Computed values

At the DFT (r2SCAN) level, Ag2CuSn (No. 11) (-1.5% biaxial strain in the (010) plane) shows a calculated band gap of 0.00 eV.